Computed values

rVV10 run on V3S2 (space group I4/mmm), at 3 GPa finished: calculated bandgap = 0.0 eV
r2SCAN+D3(BJ) run on tetragonal CaF2 (space group P4_2/mnm, #136) (remark: doubtful: it includes the strain energy of another functional's geometry) finished: total energy relative to the CaF₂-type structure = 98.01 meV atom⁻¹